cubic magnesium phosphide by r2SCAN+rVV10 => shear modulus 35 GPa, modulus of elasticity 89 GPa
ordered Hf₀.₇₅Zr₀.₂₅N (P6₃/mmc), neutral N vacancy defect (v_N), N-rich by PBEsol => formation energy 3.5 eV
Al₅As₃Se₃ (Pmm2), neutral Se vacancy defect (v_Se) by r²SCAN => net moment change per monovacancy (ΔM_vac) 0.00 μB
CsTeSe₃(102̄) surface (P2₁/c) by r²SCAN => Ead (intact CH₄, r2SCAN) -0.09 eV
AgHg2AlS4 (Pmn21) by HSE06 => atomic volume 24 Å³ per atom
Ta-Mo compound Ta₇Mo₅ (Cmmm) by r²SCAN => elongation of the equilibrium crystal shape 1.01, flatness of the Wulff construction 1.01, percentage of total facet area from the dominant form in the equilibrium morphology 25 %, weighted surface energy of the Wulff shape 2.91 J/m2, E_f of a 5 nm nanoparticle 0.267 eV atom⁻¹, particle sphericity from the Wulff construction 0.95
Ba3Bi2TeO9 (P-3c1) by HSE06 => computed band gap 3.1 eV
Ca-Hg compound CaHg₃ (P6₃/mmc) by r²SCAN => computed band gap 0.0 eV [experiment: band gap 0 eV (hP8 (Ni3Sn type), a metal, no gap)]
Ti₄C₃N (Pm3̄m), Cl interstitial (Clᵢ) by r²SCAN (remark: with one C atom pushed out of its site) => volume occupied by a single inserted Cl atom 20.3 Å³
CaScBi (I4/mmm), (112) surface by r2SCAN+rVV10 => E_surf 0.9 J/m2
Mg2In2Te5 (P-3m1) by r2SCANh => atomic volume 33 Å³ per atom
tantalum telluride Ta₂Te₃ (C2/m) by r2SCAN+D3 => mass per unit volume 9.42 g cm⁻³, formation energy ΔEcp relative to the most competing phases -21 meV atom⁻¹, total DOS at the Fermi energy 0.31 per eV per atom
copper titanium sulfide Cu₃TiS₄ (P4̄3m) by r²SCAN => atomic volume 20 Å³ per atom
silver magnesium gallium selenide AgMgGaSe₃ (Cm) by derived from a search for surface states (r2SCAN) => fraction of the bulk semilocal band gap retained at the surface 100 %
palladium selenide Pd₅Se₄ (I4/m), (100) facet by r²SCAN => E_surf 0.4 J/m2
Zr₂Sb₂H (P4̄m2) by r²SCAN => incompressibility 76 GPa